Calculated properties

SnGe2Si7 (space group R3m) by PET-OMat-S (machine-learned potential) -> formation energy per atom 0.08 eV per atom